Computed values

formula  space group  system  functional  remark  result
B2H6 on the bare copper (111) surface  -  intact molecule, surface coverage 1.14 nm^-2  r2SCAN+rVV10  this method missed its lab check  adsorption energy (negative if bound) -0.29 eV
zinc-blende BP  -  yttrium-on-boron substitution (YB)  DFT-HSE06  -  zero phonon line (electron capture at charge +1) 1.12 eV; relaxation energy (electron capture at charge +1) 0.14 eV; mean phonon energy (electron capture at charge +1) 52 meV; lower bound on the Huang Rhys factor (electron capture at charge +1) 2.7; classical barrier to nonradiative capture (electron capture at charge +1) 1.68 eV; emission peak if radiative (electron capture at charge +1) 0.98 eV
CoH(PF3)2 adsorbed on Co(0001)  -  -  rev-vdW-DF2  some starts fell apart, so it may be short-lived  net Bader charge on the adsorbate -0.46 e; work function change on adsorption (one adsorbate per 0.85 nm²) 0.38 eV; highest harmonic wavenumber of the adsorbate 991 cm-1
the gas-phase dissociative ionization e⁻ + BH2(SiMe3) → BH2 + SiMe3⁺ + 2 e⁻  -  -  B2GP-PLYP-D3(BJ)//ωB97X-D3(BJ)  not checked against measurements  thermochemical threshold energy at 0 K 9.78 eV
bare Mo(110)  -  MoCl5 adsorbed on a full inhibitor layer of ethanethiol (bound by EtSH → C2H5S* + ½ H2; 5.9 per nm²), 1.54 nm² cell, gas at 10 Pa  transition-state theory on rev-vdW-DF2//r2SCAN+rVV10  not checked against measurements; each molecule is taken to wait as the bound ion; the adsorbed precursor is ionized, so this holds only at about one per cell; with estimated vibrations  log10 of the equilibrium fractional coverage by the intact molecule, ignoring reactions (400 °C) 0.0
CH3N(CH3)CH2C(CH3)O_ads on nickel (111)  -  -  r2SCAN+rVV10//rev-vdW-DF2  the same calculation in rev-vdW-DF2 missed its lab check  adsorption energy (negative if bound) -2.11 eV; formation energy (against CH4(g), H2O(g), NH3(g) and H2(g)) 4.00 eV
amorphous In-Ga mixed oxide with a molar In-to-Ga ratio of 1:5  -  O atom (bonded to 3 Ga; 3.74 Å from the defect) at interstitial H (charge -1; as a hydroxyl; nearest metals Ga at 2.6 Å, Ga at 2.6 Å, In at 2.8 Å, Ga at 3.1 Å and Ga at 3.1 Å)  LAK on r2SCAN geometries  such values missed their lab check; a learned potential made the glass; metals trap two of the electrons, and in HSE06 such forms are almost never as stable as charge +1  quadrupole coupling C_Q of ¹⁷O 3.50 MHz
m-HfO2  -  rhodium-on-hafnium substitution (RhHf), μ_tot(q = -2) = 1 μB, μ_tot(q = -3) = 0 μB, q = -2 in a metastable atomic configuration  DFT-HSE06  such barriers missed their lab check, and real ones can be far lower  classical capture barrier from the configuration-coordinate curves (electron capture at charge -2) 0.12 eV; Marcus capture barrier (electron capture at charge -2) 0.10 eV
gas-phase reaction [GeF2]2 → 2 GeF2  -  -  a collision-limit estimate on r2SCAN-D4//PBE0-D3(BJ)  not checked against measurements  log10 of an upper bound on the high-pressure rate constant in s⁻¹ (200 °C) 7.4; log10 of an upper bound on the high-pressure rate constant in s⁻¹ (300 °C) 9.2; log10 of an upper bound on the high-pressure rate constant in s⁻¹ (400 °C) 10.5
freestanding Hf0.5Zr0.5O2 membrane with (100) faces and 5 cation layers, derived from the tetragonal P42/nmc polymorph  -  bare slab with cations ordered in alternating Hf and Zr planes, Miller indices for a 3.6 × 3.6 × 5.2 Å cell  r2SCAN+rVV10  not checked against measurements  mean bond length of O bound to 3 cations (at the surface) 2.16 Å; mean Bader charge of O bound to 3 cations (at the surface) -1.32 e
amorphous multicomponent oxide with In, Ga and Zn cations in a mole ratio of 1:1:4  -  Zn atom (bonded to 4 O; 3.62 Å from the defect) at an O vacancy holding two H (charge 0; as two H on metals; the missing O was bonded to 1 Ga and 2 Zn; nearest metals Zn at 1.8 Å, Zn at 1.9 Å, Ga at 2.4 Å, Zn at 3.3 Å and Ga at 3.3 Å)  DFT-r2SCAN  such values missed their lab check; a learned potential made the glass; the sign means little, as η is near 1  quadrupole coupling C_Q of ⁶⁷Zn 13.5 MHz; field-gradient asymmetry η 0.99
Cl in place of one Ir atom 4.4 Å below the Ir(111) surface  -  -  rev-vdW-DF2  -  height of Cl above the clean surface's top atoms -4.53 Å; displacement of Cl from the lattice site 0.56 Å; distance from Cl to the nearest Ir 2.37 Å; Bader charge of Cl -0.26 e; largest displacement of a host atom 0.10 Å
wurtzite AlN  P63mc  Be on Al's site next to a vacancy of Al, net spin 2 μB at charge +2 and 1 μB at charge +1  DD-r2SCAN  the same atoms are lower as another defect; such values missed their lab check  vertical emission energy if radiative (electron capture at charge +2) 4.42 eV; vertical photoionization energy (electron release from charge +1) 6.06 eV; vertical emission energy if radiative (hole capture at charge +1) 0.59 eV; vertical photoionization energy (hole release from charge +2) 2.23 eV
gaseous In(allyl)  -  name: (allyl)indium  binary-encounter-Bethe (BEB) theory on Hartree-Fock orbitals with an ωB97M-V threshold  not checked against measurements; a structure keeps a stray imaginary mode  total electron-impact ionization cross section at 8 eV 0.160 Å²; total electron-impact ionization cross section at 10 eV 1.23 Å²; total electron-impact ionization cross section at 12 eV 2.28 Å²; total electron-impact ionization cross section at 15 eV 3.72 Å²; total electron-impact ionization cross section at 20 eV 6.18 Å²; total electron-impact ionization cross section at 30 eV 9.43 Å²
gaseous InMe2(AsH3)  -  name: (arsine)dimethylindium  ωB97X-D3(BJ)  -  zero-point energy 2.565 eV
clean (100) surface of TiN  -  surface Ti atom (bonded to 5 N, and to F of the adsorbate; 0.2 Å above the adsorbate-free surface's top heavy atom; one of 3 alike) beside reacted ClF3 (split into Cl (on Ti) and 3 × F (on Ti)), θ = 0.86 nm⁻²  PBEsol ΔSCF on r2SCAN+rVV10 geometries  its lab check passed, but had no case like this; other products may be lower  core-level Ti 2p3/2 binding-energy shift (relative to the substrate's own line) 0.88 eV
Ru(0001)-(2×2) with 0.25 ML of O in hcp sites  -  C atom (in C14H17Ru; bonded to 2 H and 2 C; one of 2 alike) of the adsorbed product of the step Ru(EtCp)2 → C14H17Ru* + H* (Ru(EtCp)2 dissociates at a C-H bond of an ethyl's CH3), θ = 0.99 nm⁻²  RPBE ΔSCF on r2SCAN+rVV10 geometries  its lab check passed, but had no case like this; the product may have lower forms  core-level C 1s binding energy (from the Fermi level, calibrated to one measured line) 284.79 eV
non-crystalline InGaZnO4  -  In atom (with a share of the trapped electrons; neighbours O at 2.12, 2.15, 2.26 and 2.29 Å; nearest metal Zn at 2.99 Å; 2.86 Å from the defect) at interstitial H (charge -1; as a hydroxyl; nearest metals Zn at 2.6 Å, Zn at 2.7 Å, In at 2.7 Å, In at 2.9 Å and Zn at 3.4 Å)  HSE06 on r2SCAN geometries  such values missed their lab check, which had only other elements; a learned potential made the glass; it may ionize in a larger cell; metals trap two of the electrons, and in HSE06 such forms are almost never as stable as charge +1  quadrupole coupling C_Q of ¹¹⁵In 209 MHz; field-gradient asymmetry η 0.56
W  Im-3m  Si_W at the 1/2⟨111⟩ edge dislocation, Burgers vector b = 1/2⟨111⟩, ξ = ⟨112⟩, glide on (110), linear defect density of 1 per 7.7 Å  DFT-PBEsol  the same calculation in r2SCAN missed its lab check  binding energy to the dislocation (positive if they attract) 1.40 eV
gas-phase reaction Al(CH3CH(CH3)O)(CH3)2 + cyclo[NHSiH2NHSiH2] → Al(cyclo[NSiH2NHSiH2])(CH3CH(CH3)O)(CH3) + CH4  -  second reactant: a molecular model of a silazane ring of two Si; surface modeled: silicon nitride  ωB97M-V//ωB97X-D3(BJ)  not checked against measurements; a structure keeps a stray imaginary mode  reaction enthalpy at 298 K -118.1 kJ/mol; Gibbs energy of reaction at 100 °C and 1 bar -101.1 kJ/mol; Gibbs energy of reaction at 200 °C and 1 bar -95.8 kJ/mol; Gibbs energy of reaction at 300 °C and 1 bar -90.3 kJ/mol; Gibbs energy of reaction at 400 °C and 1 bar -84.6 kJ/mol
reaction MgFCl(g) + e⁻ → MgCl⁺(g) + F(g) + 2e⁻  -  -  r2SCAN-D4//ωB97X-D3(BJ)  not checked against measurements  thermochemical threshold energy at 0 K 13.64 eV
low quartz (SiO2)  -  vacancy on the oxygen sublattice (VO), charge -1, spin 1/2, about C1 symmetry, nucleus: O with 2 Si at 1.60 to 1.70 Å, 3.8 Å from the atom with the most spin  DD-PBE0 on HSE06 geometries  a lower, rearranged state exists  isotropic ¹⁷O hyperfine coupling a -65.1 MHz; axial ¹⁷O hyperfine coupling b (A∥ = a + 2b) -12.3 MHz; quadrupole coupling eQVzz/h of ¹⁷O -4.34 MHz; net spin on the atom (in its Voronoi cell) 0.079 electrons
gas-phase transition state leading from CH3CH2OH and cyclic NHSiH2NHSiH2 to CH3CH2OSiH2NHSiH2NH2  -  singlet path; second reactant: a molecular model of a silazane ring of two Si; surface modeled: silicon nitride  ωB97X-D3(BJ)  -  H-O distance (breaking bond) 1.07 Å; H-O Mayer bond order (breaking bond) 0.69; Si-N distance (breaking bond) 1.97 Å; Si-N Mayer bond order (breaking bond) 0.71; H-N distance (forming bond) 1.53 Å; H-N Mayer bond order (forming bond) 0.25
α-Al2O3  R-3c  carbon at an interstitial site (C(i)), charge +3, spin 1/2, about C1 symmetry, nucleus: O with 1 C at 1.36 Å and 3 Al at 1.91 to 2.17 Å, 1.36 Å from the atom with the most spin  DFT-HSE06  a lower, rearranged state exists  isotropic ¹⁷O hyperfine coupling a -34.8 MHz; axial ¹⁷O hyperfine coupling b (A∥ = a + 2b) -15.4 MHz; quadrupole coupling eQVzz/h of ¹⁷O -7.52 MHz; field-gradient asymmetry η 0.41; net spin on the atom (in its Voronoi cell) 0.077 electrons; net s spin on the atom (in its PAW sphere) 0.004 electrons